DFT results

- corundum (aluminium oxide), ruthenium interstitial defect (Ru_i), charge 0, spin 1, about S6 symmetry, nucleus: O with 4 Al at 1.86 to 2.13 Å and 1 Ru at 2.22 Å, 2.22 Å from the atom with the most spin, mean of 6 alike: DD-PBE0 on HSE06 geometries (remark: the ground state is unsure) a_iso(¹⁷O) -35.7 MHz, axial component of the ¹⁷O hyperfine tensor, (A∥ − A_iso)/2 -5.69 MHz, nuclear quadrupole coupling constant of ¹⁷O -1.46 MHz, net spin within the atom's Voronoi cell 0.065 electrons
- monoclinic ZrO2 (P21/c), W on Zr's site, charge 0, spin 1, about C1 symmetry, nucleus: O with 1 W at 2.15 Å and 3 Zr at 2.16 to 2.27 Å, 2.15 Å from the atom with the most spin: DFT-HSE06 a_iso(¹⁷O) 0.74 MHz, axial component of the ¹⁷O hyperfine tensor, (A∥ − A_iso)/2 2.14 MHz, nuclear quadrupole coupling constant of ¹⁷O -1.98 MHz, asymmetry parameter η 0.39, net spin within the atom's Voronoi cell 0.061 electrons, p-orbital spin population in the atom's PAW sphere 0.014 electrons
- InGaZnO4 (indium gallium zinc oxide) (P2/m), zinc-site lithium paired with zinc-site aluminum (Li_Zn–Al_Zn), Ga and Zn ordered in rows, charge +1, spin 1/2, about C1 symmetry, nucleus: O with 1 Ga at 1.92 Å, 1 Li at 2.01 Å and 1 Zn at 2.04 Å, with the most spin: PBEsol on HSE06 geometries a_iso(¹⁷O) -21.9 MHz, axial component of the ¹⁷O hyperfine tensor, (A∥ − A_iso)/2 -77.6 MHz, nuclear quadrupole coupling constant of ¹⁷O -6.87 MHz, net spin within the atom's Voronoi cell 0.522 electrons
- rutile (titania), titanium-site manganese (Mn_Ti), charge 0, spin 3/2, about D2h symmetry, nucleus: O with 1 Mn at 1.90 Å and 2 Ti at 1.93 to 2.00 Å, 1.9 Å from the atom with the most spin, mean of 4 alike: DD-PBE0 on HSE06 geometries a_iso(¹⁷O) 0.16 MHz, axial component of the ¹⁷O hyperfine tensor, (A∥ − A_iso)/2 3.09 MHz, nuclear quadrupole coupling constant of ¹⁷O -3.84 MHz, net spin within the atom's Voronoi cell 0.022 electrons
- monoclinic hafnium dioxide, oxygen self-interstitial paired with hafnium-site niobium (O_i–Nb_Hf), charge -2, spin 1/2, about C1 symmetry, nucleus: O with 2 Hf at 2.02 to 2.10 Å and 1 Nb at 2.05 Å, 2.05 Å from the atom with the most spin: PBEsol on HSE06 geometries a_iso(¹⁷O) 4.03 MHz, axial component of the ¹⁷O hyperfine tensor, (A∥ − A_iso)/2 -4.02 MHz, nuclear quadrupole coupling constant of ¹⁷O -1.60 MHz, net spin within the atom's Voronoi cell 0.041 electrons
- HfZrO4 (hafnium zirconate) (Pc), oxygen-site nitrogen paired with zirconium-site aluminum (N_O–Al_Zr), polar orthorhombic phase, Hf and Zr in alternate (001) planes, charge +1, spin 1/2, on the O site with 1 Hf and 2 Zr at a mean 2.11 Å, about C1 symmetry, nucleus: O with 1 N at 1.41 Å, 1 Zr at 2.16 Å and 1 Hf at 2.26 Å, 1.41 Å from the atom with the most spin: DD-PBE0 on HSE06 geometries a_iso(¹⁷O) -6.97 MHz, axial component of the ¹⁷O hyperfine tensor, (A∥ − A_iso)/2 -19.1 MHz, nuclear quadrupole coupling constant of ¹⁷O -11.7 MHz, net spin within the atom's Voronoi cell 0.099 electrons
- α-quartz silicon dioxide, oxygen-site sulfur paired with silicon-site arsenic (S_O–As_Si), charge 0, spin 1/2, about C1 symmetry, nucleus: O with 1 Si at 1.62 Å and 1 As at 1.75 Å, 3.03 Å from the atom with the most spin: r²SCAN on HSE06 geometries (remark: in a test radical the isotropic part was over 25% off the all-electron value) a_iso(¹⁷O) -19.8 MHz, axial component of the ¹⁷O hyperfine tensor, (A∥ − A_iso)/2 -2.45 MHz
- beta-Ga2O3 (C2/m), Li on Ga's site next to interstitial Li, charge 0, spin 1/2, on the Ga site with 4 O at a mean 1.84 Å, about C1 symmetry, nucleus: O with 3 Ga at 1.85 to 1.99 Å, 2.5 Å from the atom with the most spin: DD-PBE0 on HSE06 geometries (remark: a lower, rearranged state exists) a_iso(¹⁷O) -33.5 MHz, axial component of the ¹⁷O hyperfine tensor, (A∥ − A_iso)/2 -22.4 MHz, nuclear quadrupole coupling constant of ¹⁷O 3.50 MHz, net spin within the atom's Voronoi cell 0.126 electrons
- quartz-type germanium oxide, germanium-site titanium (Ti_Ge), charge +1, spin 1/2, about C1 symmetry, nucleus: O with 1 Ge at 1.76 Å and 1 Ti at 1.77 Å, 2.89 Å from the atom with the most spin: DD-PBE0 on HSE06 geometries (remark: a lower, rearranged state exists) a_iso(¹⁷O) -8.23 MHz, axial component of the ¹⁷O hyperfine tensor, (A∥ − A_iso)/2 -8.54 MHz, nuclear quadrupole coupling constant of ¹⁷O -4.06 MHz, net spin within the atom's Voronoi cell 0.050 electrons
- HfSiO4 (hafnium orthosilicate) (I41/amd), hafnium-site titanium paired with silicon-site phosphorus (Ti_Hf–P_Si), charge -1, spin 1, about Cs symmetry, nucleus: O with 1 Si at 1.60 Å, 1 Hf at 2.12 Å and 1 Ti at 2.13 Å, 2.13 Å from the atom with the most spin: r²SCAN on HSE06 geometries (remark: in a test radical the isotropic part was over 25% off the all-electron value) a_iso(¹⁷O) 2.64 MHz, axial component of the ¹⁷O hyperfine tensor, (A∥ − A_iso)/2 -0.04 MHz
- cubic Y2O3 (Ia-3), Ca on Y's site next to F on O's site, charge +1, spin 1/2, on the Y site with 6 O at a mean 2.28 Å, about C1 symmetry, nucleus: O with 3 Y at 2.31 to 2.55 Å and 1 Ca at 2.48 Å, with the most spin: DD-PBE0 on HSE06 geometries a_iso(¹⁷O) -37.2 MHz, axial component of the ¹⁷O hyperfine tensor, (A∥ − A_iso)/2 -119 MHz, nuclear quadrupole coupling constant of ¹⁷O -15.3 MHz, net spin within the atom's Voronoi cell 0.816 electrons
- MgO (Fm-3m), B on Mg's site next to Sc on Mg's site, charge +1, spin 1/2, about Cs symmetry, nucleus: O with 1 B at 1.54 Å and 5 Mg at 2.10 to 2.38 Å, 1.54 Å from the atom with the most spin: DFT-HSE06 a_iso(¹⁷O) -66.1 MHz, axial component of the ¹⁷O hyperfine tensor, (A∥ − A_iso)/2 -6.57 MHz, nuclear quadrupole coupling constant of ¹⁷O -4.27 MHz, asymmetry parameter η 0.04, net spin within the atom's Voronoi cell 0.047 electrons, atomic s spin population ρs (PAW sphere) 0.007 electrons
- hexagonal La2O3 (P-3m1), Sr on La's site next to a vacancy of O, charge 0, spin 1/2, on the O site with 6 La at a mean 2.73 Å, about Cs symmetry, nucleus: O with 4 La at 2.30 to 2.45 Å, 2.3 Å from the atom with the most spin: r²SCAN on HSE06 geometries (remark: in a test radical the isotropic part was over 25% off the all-electron value) a_iso(¹⁷O) -5.18 MHz, axial component of the ¹⁷O hyperfine tensor, (A∥ − A_iso)/2 -0.75 MHz
- ZrSiO4 (zirconium orthosilicate) (I41/amd), zirconium-site lanthanum (La_Zr), charge +1, spin 1, about C1 symmetry, nucleus: O with 1 Si at 1.65 Å and 1 Zr at 2.11 Å, with the most spin: r²SCAN on HSE06 geometries (remark: the defect's images may have set the spin's place; in a test radical the isotropic part was over 25% off the all-electron value) a_iso(¹⁷O) -39.3 MHz, axial component of the ¹⁷O hyperfine tensor, (A∥ − A_iso)/2 -40.0 MHz